At the GGA-PBE level, Sm<sub>3</sub>AuO<sub>6</sub> (space group P-1) shows a heat of formation of -2.6 eV per atom.

According to HSE, Na<sub>2</sub>TiS<sub>3</sub> (space group C2/m) has a theoretical band gap of 2.0 eV.